Calculated properties

TaNbMo2As4 (Pm, No. 6) was studied in DFT-PBE, where its shortest Ta nearest-neighbour distance equals 2.582 angstrom and its maximum distance from Ta to its first-shell neighbors equals 2.779 angstrom.
Within r2SCAN+D3(BJ), TaNbMo2S8 (Pm, No. 6) is found to have a shortest Ta nearest-neighbour distance of 2.436 angstrom and a maximum distance from Ta to its first-shell neighbors of 2.458 angstrom.
TaPtSe4 (P2/m, No. 10) was studied in PBE+D3(BJ), where its shortest Ta nearest-neighbour distance equals 2.564 angstrom and its maximum distance from Ta to its first-shell neighbors equals 2.607 angstrom.
Ta3Nb4VN8 (Cm) was studied in DFT (r2SCAN), where its shortest Ta nearest-neighbour distance equals 2.180 angstrom and its maximum distance from Ta to its first-shell neighbors equals 2.245 angstrom.
Ta4Nb4As3P5 (Pm, No. 6) was studied in DFT-PBE, where its shortest Ta nearest-neighbour distance equals 2.515 angstrom and its maximum distance from Ta to its first-shell neighbors equals 2.637 angstrom.
Within DFT-PBEsol, Sr4RhTaO8 (C2/m, No. 12) is found to have a shortest Ta nearest-neighbour distance of 1.939 angstrom and a maximum distance from Ta to its first-shell neighbors of 1.992 angstrom.
TaNbO5 (Pm) was studied in DFT-PBEsol, where its shortest Ta nearest-neighbour distance equals 1.927 angstrom and its maximum distance from Ta to its first-shell neighbors equals 2.160 angstrom.
TaW7 (P2/m, No. 10) was studied in DFT-PBEsol, where its shortest Ta nearest-neighbour distance equals 2.740 angstrom and its maximum distance from Ta to its first-shell neighbors equals 2.764 angstrom.